{"formula": "KGeCO₇P", "sg": "P2₁, No. 4", "xc": "r2SCAN shifted to the HSE06 gap", "zero-frequency electronic refractive index": 1.59, "optical permittivity ε_opt": 2.54, "index of refraction at 589 nm": 1.60, "long-wavelength birefringence": 0.103, "birefringence Δn at 589 nm": 0.107, "Abbe number Vd": 73}
{"formula": "RbSrCoH6", "sg": "F-43m", "xc": "r2SCAN shifted to the HSE06 gap", "zero-frequency electronic refractive index": 1.77, "optical permittivity ε_opt": 3.15, "index of refraction at 589 nm": 1.81, "Abbe number Vd": 35, "direct absorption onset at α = 1 μm⁻¹ [eV]": 4.66, "computed energy difference ΔE (absorption onset minus band gap) [eV]": 0.34}
{"formula": "matlockite-type europium fluorobromide", "xc": "r2SCAN shifted to the HSE06 gap", "zero-frequency electronic refractive index": 1.84, "optical permittivity ε_opt": 3.37, "index of refraction at 589 nm": 1.88, "long-wavelength birefringence": 0.041, "birefringence Δn at 589 nm": 0.048, "Abbe number Vd": 27}
{"formula": "MnB₂S₄O₁₆", "sg": "P2₁/c, No. 14", "xc": "r2SCAN+U shifted to the HSE06 gap", "zero-frequency electronic refractive index": 1.59, "optical permittivity ε_opt": 2.51, "index of refraction at 589 nm": 1.60, "long-wavelength birefringence": 0.027, "birefringence Δn at 589 nm": 0.028, "Abbe number Vd": 81}
{"formula": "C₁₅H₁₄N₂O₂S", "sg": "P-1, No. 2", "xc": "r2SCAN+rVV10 shifted to the HSE06 gap", "zero-frequency electronic refractive index": 1.84, "optical permittivity ε_opt": 3.39, "index of refraction at 589 nm": 1.92, "long-wavelength birefringence": 0.410, "birefringence Δn at 589 nm": 0.507, "Abbe number Vd": 12}
{"formula": "PdAgF₆", "sg": "P-1, No. 2", "xc": "r2SCAN shifted to the HSE06 gap", "zero-frequency electronic refractive index": 2.08, "optical permittivity ε_opt": 4.32, "index of refraction at 589 nm": 2.35, "long-wavelength birefringence": 0.212, "birefringence Δn at 589 nm": 0.345, "direct absorption onset at α = 1 μm⁻¹ [eV]": 2.22}
{"formula": "AlBa₂GeP", "sg": "P2₁/m, No. 11", "xc": "r2SCAN+rVV10 shifted to the HSE06 gap", "zero-frequency electronic refractive index": 3.60, "optical permittivity ε_opt": 12.9, "index of refraction at 589 nm": 3.40, "long-wavelength birefringence": 0.842, "birefringence Δn at 589 nm": 0.417, "direct absorption onset at α = 1 μm⁻¹ [eV]": 0.89}
{"formula": "Ba3SrPo4", "sg": "Cmmm", "xc": "r2SCAN shifted to the HSE06 gap with spin–orbit coupling", "zero-frequency electronic refractive index": 2.55, "optical permittivity ε_opt": 6.50, "index of refraction at 589 nm": 3.11, "long-wavelength birefringence": 0.002, "birefringence Δn at 589 nm": 0.018, "direct absorption onset at α = 1 μm⁻¹ [eV]": 1.89}